First-principles data

CoPt$_{2}$Ni (Pmm2), (110)-oriented surface, 6.5 Å slab; r2SCAN; surface formation energy: 1.75 J m-2
Ag$_{3}$HfF$_{7}$ (Cm); SevenNet-l3i5 (machine-learned potential); bulk elastic modulus: 25 GPa
PtCu$_{2}$Al (I-4m2); HSE06; electronic density of states near the Fermi level (within about 0.2 eV): 0.260 states/eV per atom; avg. Fermi velocity v$_{F}$: 10.06 10⁵ m/s
LaRh2NiGa4 (R-3m), neutral La vacancy, 32-atom cell, from the pure elements; HSE06 (remark: doubtful: it includes the strain energy of another functional's geometry); ΔE$_{f}$: 3.81 eV